Simulation summary

At the r²SCAN level, HfAg intermetallic [P4/nmm] shows a density of 12.31 g/cc, a formation energy with respect to competing phases of -31 meV atom⁻¹, an atomisation energy per atom of 4.73 eV per atom and an electronic DOS g(E$_{F}$) of 0.53 per eV per atom.